Computed values

Experiment gives BiCuSeO (P4/nmm) a hole mass of 0.8 m_e (polycrystal, 298 K, density-of-states, undoped, single parabolic band analysis with acoustic phonon scattering, Seebeck and carrier concentration). According to r2SCAN, BiCuSeO [P4/nmm] (-3% biaxial strain in the (110) plane) has a hole mass (harmonic mean over directions) of 0.484 m_e. At the WC level, InGaAl2O6 [P-3m1] shows a hole mass (harmonic mean over directions) of 1.454 m_e.